Simulation summary

molybdenum(IV) telluride (MoTe2), freestanding sheet
functional: CHGNet 0.3.0+D3(BJ) (machine-learned potential)
lowest optical phonon at the zone centre (negative if imaginary): 94.38 cm⁻¹